We ran optB88-vdW//rev-vdW-DF2 on the Mo(OH)Cl4* + H* → MoCl4* + H2O* step on the (110) surface of Mo (remark: this method puts whole depositions too far uphill) and found that its ΔE_rxn (species adsorbed separately) is 0.41 eV. When polar orthorhombic (Pca21) HfO2 with In on 3.12% of the cation sites and Nb on 3.12% of the cation sites (stress-free, one quasi-random Hf30InNbO64 cell) is calculated with r2SCAN+rVV10, the theoretical density is 10.324 g cm⁻³ and the effective infrared-active mode frequency is 309 1/cm. When rutile TiO2 with 1 Hf for Ti in 8 formula units ((101) film clamped to the lattice of SnO2, space group P1, the ideal rutile cell's axes, single domain at 0 K and fixed strain) is calculated with DFT (PBEsol) (remark: the same calculation in r2SCAN+rVV10 missed its lab check; for one orientation of the dopants; the cell is polar, so this may be a frozen ferroelectric's response; undoped rutile TiO2 comes out much too soft), the cross-plane relative permittivity ε_r from the D–E chord between ±1 MV/cm is 125, the change in out-of-plane polarization from 0 to 1 MV/cm, for the stiffer sign of the field is 10.67 μC/cm2 and the stored energy density at an out-of-plane field of 1 MV/cm in the stiffer direction is 5.26 J/cm³. When the (10-14)[1-210] symmetric tilt grain boundary in AlB2-type TiB2 is calculated with LAK + Landauer transport (remark: the same calculation in r2SCAN missed its lab check on pure metals' clean boundaries), the RA is 4.90 fΩ m², the mean electron reflection probability is 60.4 % and the area-normalised Landauer conductance, G/A is 0.1232 ×10¹⁵ S/m². When random substitution of nitrogen by oxygen in hafnium nitride (HfN) in Fm-3m, #225 (N-site fraction 6%, overall site fraction 2.9/100) is calculated with DFT (PBEsol), the root-mean-square displacement of atoms from their ideal lattice positions is 0.03 Å and the largest principal strain against the perfect crystal at equal volume (in any cell, uncertain by up to 2 points) is 0.3 %. We ran r2SCAN+rVV10 on rescaled rev-vdW-DF2 geometries on one C atom filling a single Nb vacancy 1.2 Å beneath the Si-terminated (10-12) facet of NbSi2 (structural relaxation displaces carbon from the site) (remark: the same calculation in rev-vdW-DF2 missed its lab check on pure metals; metastable, as the impurity lies over 1 eV lower away from the site) and found that its substitution energy of C for Nb (C referenced to gas-phase CH4 minus 2 H2, Nb to solid Nb) is 6.29 eV and its segregation energy relative to the equivalent site 4.1 Å below the surface (negative if this site is favored) is -1.12 eV. When cleavage of adsorbed SiClF into adsorbed SiCl and F on CoSi2(111) is calculated with non-spin-polarized r2SCAN+rVV10//rev-vdW-DF2 (remark: the same calculation in rev-vdW-DF2 missed its lab check; these minima needn't be the lowest), the forward energy barrier measured from the nearest reactant-side minimum along the reaction path is 1.011 eV and the E_a,rev from the local minimum directly following the TS is 0.228 eV. We ran r2SCAN + T-matrix and Boltzmann transport on an antimony dopant on a silicon site (Sb_Si) in zinc-blende Ge0.5Si0.5 (ordered host, defect in charge state +1, excluding free-carrier scattering) (remark: this method missed its lab check on dopants that give free carriers; the real, disordered material conducts heat much less well) and found that its lattice contribution to the thermal conductivity at 300 K with 1 × 10¹⁷ defects per cm³ is 127 W/m-K, its 300 K lattice thermal conductivity at a defect density of 1E18 cm-3 is 122 W/m-K, its phonon contribution to the thermal conductivity at 300 K with 1 × 10¹⁹ defects per cm³ is 97.6 W/m-K, its k_ph (300 K, defect conc. 1e20 cm⁻³) is 52.6 W/m-K and its lattice thermal conductivity at 300 K for a defect concentration of 1 × 10²¹ cm⁻³ is 19.6 W/m-K.